Calculated properties

## a-HfO$_{2}$ with a surface OH coverage of 6.7 per nm², reaction O-H* + Hf(NMe2)4 → O-Hf(NMe2)3* + HNMe2 (Hf(NMe2)4 = tetrakis(dimethylamido)hafnium) at a full inhibitor layer of pyrrole (bound by pyrrole + OH* → C4H4N* + H2O; 3.3 per nm²), less one molecule per cell,, surface cell area 1.19 nm², p = 10 Pa
transition-state theory on r2SCAN+rVV10 results
remark: not checked against measurements; one patch of a glass that a learned potential made; the top may be a constrained point on the way into the layer; with estimated vibrations
common logarithm of the net per-site reaction rate in s⁻¹ at 150 °C, competition from other reactions ignored: 4.0
common logarithm of the net per-site reaction rate in s⁻¹ at 250 °C, competition from other reactions ignored: 2.5
common logarithm of the net per-site reaction rate in s⁻¹ at 350 °C, competition from other reactions ignored: 1.1

## bare TiN(100), reaction Mo(cht)(CO)3 → Mo(cht)(CO)2* + CO* (Mo(cht)(CO)3 = tricarbonyl(cycloheptatriene)molybdenum) at a full inhibitor layer of acetylacetone (enol) (bound by Hacac → C5H7O2* + ½ H2; 3.4 per nm²), 1.78 nm² cell
optB88-vdW//r2SCAN+rVV10 results
remark: not checked against measurements; from a constrained structure, not a true saddle
transition-state energy relative to the separated reactants: 3.67 eV
E$_{TS}$(inhibited) − E$_{TS}$(uninhibited), each at its best site: 4.52 eV